Computed values

- gaseous HfCp2(NH2), name: amidobis(cyclopentadienyl)hafnium: ωB97M-V//ωB97X-D3(BJ) Hf 5d share of the orbital emptied by vertical ionization 68 %, Hf 6s share of the orbital emptied by vertical ionization 14 %, C 2p share of the orbital emptied by vertical ionization 13 %, root-mean-square radius of the orbital emptied by vertical ionization 1.8 Å
- gaseous Hf(OH), name: hydroxohafnium: ωB97M-V//ωB97X-D3(BJ) (remark: spin-contaminated) Hf 5d share of the orbital emptied by vertical ionization 84 %, Hf 6s share of the orbital emptied by vertical ionization 7 %, share of the orbital emptied by vertical ionization that lies outside the free atoms' occupied shells 9 %, root-mean-square radius of the orbital emptied by vertical ionization 1.4 Å
- gaseous Hf(NEt2)3, name: tris(diethylamido)hafnium: ωB97M-V//ωB97X-D3(BJ) Hf 5d share of the orbital emptied by vertical ionization 51 %, Hf 6s share of the orbital emptied by vertical ionization 32 %, share of the orbital emptied by vertical ionization that lies outside the free atoms' occupied shells 8 %, root-mean-square radius of the orbital emptied by vertical ionization 1.8 Å
- gaseous HfCp(OMe)2, name: (cyclopentadienyl)dimethoxohafnium: ωB97M-V//ωB97X-D3(BJ) Hf 5d share of the orbital emptied by vertical ionization 62 %, Hf 6s share of the orbital emptied by vertical ionization 28 %, C 2p share of the orbital emptied by vertical ionization 5 %, share of the orbital emptied by vertical ionization that lies outside the free atoms' occupied shells 4 %, root-mean-square radius of the orbital emptied by vertical ionization 1.8 Å
- gaseous HfMe, name: methylhafnium: ωB97M-V//ωB97X-D3(BJ) (remark: spin-contaminated) Hf 5d share of the orbital emptied by vertical ionization 83 %, Hf 6s share of the orbital emptied by vertical ionization 8 %, share of the orbital emptied by vertical ionization that lies outside the free atoms' occupied shells 9 %, root-mean-square radius of the orbital emptied by vertical ionization 1.5 Å
- gaseous Hf(MeCp), name: (methylcyclopentadienyl)hafnium: ωB97M-V//ωB97X-D3(BJ) (remark: spin-contaminated) Hf 5d share of the orbital emptied by vertical ionization 70 %, Hf 6s share of the orbital emptied by vertical ionization 14 %, C 2p share of the orbital emptied by vertical ionization 8 %, share of the orbital emptied by vertical ionization that lies outside the free atoms' occupied shells 7 %, root-mean-square radius of the orbital emptied by vertical ionization 1.6 Å
- gaseous HfH2F, name: fluorodihydridohafnium: ωB97M-V//ωB97X-D3(BJ) (remark: a structure keeps a stray imaginary mode) Hf 5d share of the orbital emptied by vertical ionization 66 %, Hf 6s share of the orbital emptied by vertical ionization 27 %, share of the orbital emptied by vertical ionization that lies outside the free atoms' occupied shells 8 %, root-mean-square radius of the orbital emptied by vertical ionization 1.5 Å
- gaseous HfMe3, name: trimethylhafnium: ωB97M-V//ωB97X-D3(BJ) Hf 5d share of the orbital emptied by vertical ionization 64 %, Hf 6s share of the orbital emptied by vertical ionization 26 %, share of the orbital emptied by vertical ionization that lies outside the free atoms' occupied shells 8 %, root-mean-square radius of the orbital emptied by vertical ionization 1.6 Å